Calculated properties

Y3MgO [Pm-3m] by r2SCAN meta-GGA → highest phonon frequency 355 cm-1, mean phonon frequency 186 cm-1, Debye temperature of the mean phonon frequency 357 K, widest phonon gap 79 cm-1, zero point energy 34.6 meV/atom, isochoric specific heat at 298 K 0.376 J/(g K)
B6Ge2O16Sr3 [P-1] by r2SCAN meta-GGA → highest phonon frequency 1444 cm-1, highest longitudinal phonon frequency at gamma 1432 cm-1, mean phonon frequency 545 cm-1, Debye temperature of the mean phonon frequency 1045 K, widest phonon gap 121 cm-1, zero point energy 101.3 meV/atom
K2Li14O14Pb3 [Immm] by r2SCAN meta-GGA → highest phonon frequency 727 cm-1, highest longitudinal phonon frequency at gamma 715 cm-1, mean phonon frequency 364 cm-1, Debye temperature of the mean phonon frequency 699 K, widest phonon gap 0 cm-1, zero point energy 67.7 meV/atom
Mn5Si3-type Si3Y5 by r2SCAN meta-GGA → highest phonon frequency 289 cm-1, mean phonon frequency 169 cm-1, Debye temperature of the mean phonon frequency 324 K, widest phonon gap 50 cm-1, zero point energy 31.4 meV/atom, isochoric specific heat at 298 K 0.354 J/(g K) [measured: Debye temperature = 348 K (calorimetric, low-temperature specific heat)]
B4BaLa3O12 [R32] by r2SCAN meta-GGA (remark: has imaginary modes; may be too low, without LO-TO splitting) → highest phonon frequency 1276 cm-1
benitoite-type BaO9Si4 by r2SCAN meta-GGA → highest phonon frequency 1177 cm-1, mean phonon frequency 520 cm-1, Debye temperature of the mean phonon frequency 997 K, widest phonon gap 124 cm-1, zero point energy 96.6 meV/atom, isochoric specific heat at 298 K 0.549 J/(g K)
Ag2Cr2RhS6 [C2/m] by r2SCAN meta-GGA (remark: may be too low, without LO-TO splitting) → highest phonon frequency 396 cm-1
SnF4 [I4/mmm] by r²SCAN+rVV10 → highest phonon frequency 726 cm-1, highest longitudinal phonon frequency at gamma 726 cm-1, mean phonon frequency 291 cm-1, Debye temperature of the mean phonon frequency 558 K, widest phonon gap 184 cm-1, zero point energy 54.1 meV/atom
yttrium palladium borocarbide [I4/mmm] by r2SCAN meta-GGA → highest phonon frequency 1363 cm-1, mean phonon frequency 334 cm-1, Debye temperature of the mean phonon frequency 642 K, widest phonon gap 450 cm-1, zero point energy 62.2 meV/atom, isochoric specific heat at 298 K 0.357 J/(g K)
yttrium thiophosphate [I41/acd] by r2SCAN meta-GGA → highest phonon frequency 602 cm-1, highest longitudinal phonon frequency at gamma 602 cm-1, mean phonon frequency 255 cm-1, Debye temperature of the mean phonon frequency 489 K, widest phonon gap 123 cm-1, zero point energy 47.4 meV/atom
gallium antimonate [I41md] by r2SCAN meta-GGA → highest phonon frequency 800 cm-1, mean phonon frequency 408 cm-1, Debye temperature of the mean phonon frequency 782 K, widest phonon gap 27 cm-1, zero point energy 75.8 meV/atom, isochoric specific heat at 298 K 0.420 J/(g K)
BaAl4As2O12 [I4/m] by r2SCAN meta-GGA → highest phonon frequency 876 cm-1, highest longitudinal phonon frequency at gamma 869 cm-1, mean phonon frequency 465 cm-1, Debye temperature of the mean phonon frequency 892 K, widest phonon gap 0 cm-1, zero point energy 86.4 meV/atom
Ba3CaIrO6 [R-3c] by r2SCAN meta-GGA (remark: may be too low, without LO-TO splitting) → highest phonon frequency 584 cm-1
BiMnIn2S6 [P21/m] by r²SCAN+rVV10 → highest phonon frequency 409 cm-1, highest longitudinal phonon frequency at gamma 398 cm-1
SrSiO3 [Pm-3m] by r2SCAN meta-GGA → highest phonon frequency 829 cm-1, highest longitudinal phonon frequency at gamma 783 cm-1, mean phonon frequency 405 cm-1, Debye temperature of the mean phonon frequency 777 K, widest phonon gap 0 cm-1, zero point energy 75.4 meV/atom
P14Sr3 [P21/c] by r2SCAN meta-GGA → highest phonon frequency 473 cm-1, mean phonon frequency 244 cm-1, Debye temperature of the mean phonon frequency 468 K, widest phonon gap 71 cm-1, zero point energy 45.3 meV/atom, isochoric specific heat at 298 K 0.528 J/(g K)
BaNdInO4 [P21/c] by r2SCAN meta-GGA → highest phonon frequency 668 cm-1, mean phonon frequency 261 cm-1, Debye temperature of the mean phonon frequency 501 K, widest phonon gap 0 cm-1, zero point energy 48.6 meV/atom, isochoric specific heat at 298 K 0.323 J/(g K)
Cl6MgZr [P-31c] by r²SCAN+rVV10 → highest phonon frequency 386 cm-1, mean phonon frequency 186 cm-1, Debye temperature of the mean phonon frequency 357 K, widest phonon gap 43 cm-1, zero point energy 34.6 meV/atom, isochoric specific heat at 298 K 0.560 J/(g K)
CrO6TbTe [P-31c] by r²SCAN+U → highest phonon frequency 745 cm-1, mean phonon frequency 394 cm-1, Debye temperature of the mean phonon frequency 756 K, widest phonon gap 67 cm-1, zero point energy 73.3 meV/atom, isochoric specific heat at 298 K 0.376 J/(g K)
CaCo2P2 [I4/mmm] by r2SCAN meta-GGA → highest phonon frequency 400 cm-1, mean phonon frequency 252 cm-1, Debye temperature of the mean phonon frequency 483 K, widest phonon gap 52 cm-1, zero point energy 46.8 meV/atom, isochoric specific heat at 298 K 0.497 J/(g K)
KCuTe [P63/mmc] by r²SCAN+rVV10 → highest phonon frequency 194 cm-1, highest longitudinal phonon frequency at gamma 194 cm-1, mean phonon frequency 115 cm-1, Debye temperature of the mean phonon frequency 221 K, widest phonon gap 0 cm-1, zero point energy 21.4 meV/atom
GeS7Sb4 [P21/m] by r²SCAN+rVV10 → highest phonon frequency 350 cm-1, highest longitudinal phonon frequency at gamma 350 cm-1, mean phonon frequency 171 cm-1, Debye temperature of the mean phonon frequency 328 K, widest phonon gap 0 cm-1, zero point energy 31.8 meV/atom
Ag4MnS8Y3 [C2/m] by r2SCAN meta-GGA (remark: has imaginary modes; may be too low, without LO-TO splitting) → highest phonon frequency 312 cm-1
ordered MgSe0.75S0.25 [R3m] by r²SCAN+rVV10 → highest phonon frequency 396 cm-1, highest longitudinal phonon frequency at gamma 396 cm-1, mean phonon frequency 207 cm-1, Debye temperature of the mean phonon frequency 397 K, widest phonon gap 35 cm-1, zero point energy 38.4 meV/atom